Computed values

cassiterite (SnO2), -1% strain applied along the [001] axis by PBEsol → strain averaged over the two transverse directions 0.367 %
rhombohedral Zn2SnGeO6 (space group R3) by PBE → average volume per atom 11 Å3/atom